Within rev-vdW-DF2, N2H4 decomposition (N2H4* → 2 NH2*) on Mo(110) predosed with 2.3 EtCp per nm² (surface cell area 1.75 nm²) is found to have a N–N distance at the transition state (breaking bond) of 1.77 Å, a transition-state imaginary-mode wavenumber with immobile slab atoms, sign dropped of 583 1/cm, a net charge on the adsorbate at the saddle point (Bader partitioning) of -0.20 e and a ZPE correction to the forward barrier of -0.08 eV.